Computed values

Task: estimate the DFT (PBEsol) result for Na2MgH4 in I4/mmm.
Answer: bulk elastic modulus 32 GPa

Q: What does DFT (PBEsol) give for Y2Co2Cu in Immm (on the lattice of Y2Ir2Cu)?
A: The wavenumber of the lowest-lying optical phonon at the Brillouin zone centre (negative if imaginary) is 89.79 cm⁻¹.

Q: What does DFT (r2SCAN) give for Nb5Zn in P-62m (on the lattice of Zr5Zn) (remark: without LO-TO splitting)?
A: The highest optical phonon frequency at Γ is 143 cm⁻¹.

Q: What does HSE06+D3(BJ) give for HfZrSe2Te2 in C2/m (-0.8% biaxial strain in the (100) plane)?
A: The computed bandgap is 0.00 eV.

Q: What does MS1 give for Mn2GaC MAX phase?
A: The magnetization M is 1.19 μB/atom.

Q: What does DFT (r2SCAN) give for AgAl4 in R-3m (+2% uniaxial strain along [11-20]) (remark: without LO-TO splitting)?
A: The highest optical phonon frequency at Γ is 344 cm⁻¹.

Q: What does DFT (r2SCAN) give for LaAgPdIn in R3m (remark: doubtful)?
A: The intrinsic resistivity at 300 K is 86.2 μΩ·cm.

Q: What does DFT-LDA give for HfW2NbSi4 in Pm?
A: The density of states within about 0.2 eV of the Fermi energy is 0.429 states/eV per atom.